## Ni₈N (space group Fm-3m)
PBEsol results
E_form: 0.01 eV atom⁻¹

## SrMgSSe (space group R3m)
HSE06 results
E_form: -1.81 eV atom⁻¹

## SnPt2S2Se4 (space group P-3m1)
TPSS results
remark: doubtful: it includes the strain energy of another functional's geometry
E_form: -0.36 eV atom⁻¹

## MnGeTe₃ (space group R-3), FM
rev-vdW-DF2 results
E_form: -0.08 eV atom⁻¹

## Pt₅ZnSi (space group P4/mmm)
SG4 results
E_form: -0.48 eV atom⁻¹

## Ge₇S₅SeTe (space group R3m)
PBEsol results
remark: doubtful: it relaxed to a cell whose proportions differ from the given one's by over 8%
E_form: -0.23 eV atom⁻¹

## AgCrRh2 (space group P4/mmm)
r²SCAN-L results
E_form: 0.07 eV atom⁻¹

## Sn2PTeSe3 (space group C2)
PBEsol results
E_form: -0.15 eV atom⁻¹

## C₆H₈N₂O₄S (space group P2₁/m)
rev-vdW-DF2 results
remark: doubtful: it includes the strain energy of another functional's geometry
E_form: -0.49 eV atom⁻¹

## CrPt₅ (space group Cmmm)
r2SCAN results
remark: doubtful: it includes the strain energy of another functional's geometry
E_form: -0.23 eV atom⁻¹

## RuNi₃Si₂ (space group P-6m2)
PET-OMat-S (machine-learned potential) results
E_form: -0.38 eV atom⁻¹

## Nb₄SiC₅ (space group R3m)
r²SCAN+rVV10 results
E_form: 0.36 eV atom⁻¹